Calculated properties

Q: What does DFT-PBE give for YScGa4N6 (Cm) (-2.4% biaxial strain in the (001) plane)?
A: The effective mass of electrons is 0.42 m_0.

Task: estimate the RPBE result for monoclinic Ta3NbO10 (Cm) (ε_biax = -1.5% in the (100) plane).
Answer: effective mass of electrons 0.77 m_0

Q: What does DFT-r2SCAN give for orthorhombic KScZr2O6 (Amm2)?
A: The effective mass of electrons is 1.73 m_0.

Task: estimate the vdW-DF-cx result for rhombohedral In2GaAlO6 (R3).
Answer: effective mass of electrons 0.21 m_0

Task: estimate the DFT-PBEsol result for monoclinic Ge2SiN4 (Cc).
Answer: effective mass of electrons 0.29 m_0

Task: estimate the r²SCAN+rVV10 result for orthorhombic WMo3Te8 (Pmm2) (ε_biax = -0.8% in the (010) plane) (remark: doubtful).
Answer: effective mass of electrons 0.46 m_0

Task: estimate the AM05 result for tetragonal LuYAl2O6 (P4/mmm) (pressurized to 6 GPa).
Answer: effective mass of electrons 0.44 m_0

Q: What does DFT-PBE give for cubic CdZnAl4O8 (F-43m)?
A: The effective mass of electrons is 0.33 m_0.

Task: estimate the DFT-PBE result for rhombohedral MgZnSi2O6 (R3).
Answer: effective mass of electrons 0.39 m_0

Task: estimate the DFT-PBEsol result for triclinic Mg2CdZnTe4 (P1).
Answer: effective mass of electrons 0.11 m_0

Q: What does DFT-PBEsol give for monoclinic InAl2N3 (Cc) ((001) plane strained biaxially by -2.25%, remaining dimensions unchanged)?
A: The effective mass of electrons is 0.25 m_0.

Q: What does RPBE give for Zr3HfO8 (Pmm2) (+3% uniaxial strain along [001])?
A: The effective mass of electrons is 0.91 m_0.

Q: What does PBE+D3(BJ) give for NaLiH2 (P4/mmm) (-1% biaxial strain in the (001) plane) (remark: doubtful)?
A: The effective mass of electrons is 0.46 m_0.

Task: estimate the PBE+D3 result for trigonal Al3PAs2 (P3m1) (using the Ga3PAs2 cell parameters).
Answer: effective mass of electrons 0.33 m_0

Task: estimate the DFT (LDA) result for tetragonal K3TaNb2O9 (P4mm).
Answer: effective mass of electrons 0.40 m_0

Q: What does DFT-PBE give for tetragonal MgCdSn2O4 (P4mm)?
A: The effective mass of electrons is 0.46 m_0.

Q: What does DFT-PBEsol give for cubic perovskite BaZrO3 ([001] axis strained by +2.25%, remaining dimensions unchanged)?
A: The effective mass of electrons is 0.49 m_0.

Q: What does AM05+U give for rhombohedral CuAlTi2O6 (R3) ((0001) plane strained biaxially by -2.25%, remaining dimensions unchanged) (remark: doubtful)?
A: The effective mass of electrons is 3.76 m_0.

Task: estimate the mBJ result for tetragonal Sr2AlNbO6 (P4/mmm) (+1.5% [100] uniaxial strain) (remark: doubtful).
Answer: effective mass of electrons 0.52 m_0

Q: What does DFT-r2SCAN give for cubic Au3NbSe4 (P-43m)?
A: The effective mass of electrons is 0.22 m_0.

Q: What does DFT (LDA) give for monoclinic SnSi3O8 (C2/m)?
A: The effective mass of electrons is 0.35 m_0.

Q: What does rev-vdW-DF2 give for MgSn3O4 (P4mm) (at 1 GPa)?
A: The effective mass of electrons is 0.44 m_0.

Q: What does DFT-r2SCAN give for orthorhombic Mg2CdWSe6 (Imm2)?
A: The effective mass of electrons is 0.33 m_0.

Task: estimate the GLLB-SC result for tetragonal CaCdHg6S8 (P-42m).
Answer: effective mass of electrons 0.10 m_0

Q: What does rev-vdW-DF2+U give for ilmenite-type MnTiO3 (remark: doubtful)?
A: The effective mass of electrons is 3.05 m_0.

Task: estimate the DFT-PBE result for orthorhombic PbGaAlTe4 (I222) (remark: doubtful).
Answer: effective mass of electrons 0.31 m_0

Task: estimate the DFT (LDA) result for monoclinic YScSi2O7 (C2) (ε_biax = +0.75% in the (001) plane).
Answer: effective mass of electrons 1.95 m_0

Task: estimate the AM05 result for trigonal HfGe2SiO8 (P3m1).
Answer: effective mass of electrons 0.50 m_0

Q: What does DFT-PBEsol give for SnSiO4 (P21) (+1% biaxial strain in the (001) plane)?
A: The effective mass of electrons is 0.60 m_0.

Task: estimate the DFT-PBEsol result for tetragonal Sr2ZrTiO6 (P4mm) (pressurized to 6 GPa).
Answer: effective mass of electrons 0.59 m_0

Task: estimate the MS2 result for hexagonal Li3Cl2Br (P-6m2).
Answer: effective mass of electrons 0.50 m_0

Q: What does DFT-PBEsol give for rhombohedral ScCdInO4 (R3m) (pressurized to 7.5 GPa)?
A: The effective mass of electrons is 0.25 m_0.